Computed values

formula, symmetry, method, remark, result
B2 CaPd, -, r²SCAN, "metallic, and in good metals electrons carry most of the heat", κel at 300 K from the Wiedemann–Franz relation 100 W/m·K; Pugh's ratio B/G 2.70; speed of longitudinal sound waves 4.02 km/s; sound velocity vT (shear mode) 2.00 km/s; vm 2.25 km/s; Debye temperature (ΘD) 241 K; κ_min 0.58 W/m·K
SrLa2Ge6, P6/mmm, r²SCAN, -, reflectivity at 450 nm 54 %; reflectivity at 550 nm 57 %; reflectivity at 633 nm 58 %; reflectivity at 650 nm 59 %
Na2RhO2F, P-3m1, r²SCAN, -, average Na Bader charge 0.88 e; average Rh Bader charge 1.27 e; average O Bader charge -1.07 e; average F Bader charge -0.89 e
potassium manganese chloride (K5MnCl8), Cmmm, r²SCAN+U+rVV10, -, net magnetization 0.29 μB/atom